We ran MACE-MPA-0 (machine-learned potential) on a neutral Lu vacancy (VLu) in LuNiP (F4̄3m, cubic) (24-atom cell, chemical potentials of the pure elements) and found that its formation energy E_f is 0.49 eV.
When a neutral Sb-on-S antisite in CoSbS (P213) (24-atom cell, from the pure elements) is calculated with DFT (PBEsol), the formation energy E_f is 2.13 eV.
We ran PET-OMat-S (machine-learned potential) on a neutral N vacancy (VN) in TaNb₂N₃ (P6̄2m, hexagonal) (36-atom cell, chemical potentials of the pure elements) and found that its formation energy E_f is 3.70 eV.
We ran r2SCAN+D4 on a neutral Se vacancy (VSe) (site 2 of 3) in Cd₆SSe₅ (R3, rhombohedral) (24-atom cell, chemical potentials of the pure elements) (remark: doubtful: it includes the strain energy of another functional's geometry) and found that its formation energy E_f is 3.24 eV.
We ran PBE+D3(BJ) on a neutral Sb vacancy (VSb) (site 1 of 4) in Sb₄Se₃Te₃ (P1, triclinic) (30-atom cell, chemical potentials of the pure elements) (remark: doubtful) and found that its formation energy E_f is 1.57 eV.
We ran revPBE on neutral antisite C on the W sublattice (CW) in WSiC₂ (R3m, rhombohedral) (28-atom cell, chemical potentials of the pure elements) (remark: doubtful: it includes the strain energy of another functional's geometry) and found that its formation energy E_f is 1.82 eV.
We ran r2SCAN meta-GGA on neutral antisite Ga on the Al sublattice (GaAl) (site 2 of 3) in GaAl₃O₆ (R3, rhombohedral) (70-atom cell, chemical potentials of the pure elements) and found that its formation energy E_f is 3.17 eV.
When a neutral Ge vacancy (VGe) (next to 6 Pd and 3 Ti) in TiPdGe (P31m, trigonal) (27-atom cell, chemical potentials of the pure elements) is calculated with DFT (PBE) (remark: doubtful: it includes the strain energy of another functional's geometry), the formation energy E_f is 0.74 eV.
When a neutral Si vacancy (site 1 of 2) in Ba3SrSi8 (R32) (24-atom cell, from the pure elements) is calculated with PBE+D3(BJ) (remark: doubtful: it includes the strain energy of another functional's geometry), the formation energy E_f is 1.17 eV.
When a neutral N-on-C antisite in Ti2CN (R-3m) (28-atom cell, from the pure elements) is calculated with PET-OMat-S (machine-learned potential), the formation energy E_f is -1.74 eV.
We ran PET-OMAD-S (machine-learned potential) on a neutral Nb vacancy (site 1 of 2) in TaNbP2 (Cm) (24-atom cell, from the pure elements) and found that its formation energy E_f is 3.75 eV.
When neutral interstitial C (Cᵢ) in TaSiC₂ (P6₃mc, hexagonal) (32-atom cell, chemical potentials of the pure elements) is calculated with PET-OMat-S (machine-learned potential), the formation energy E_f is 1.92 eV.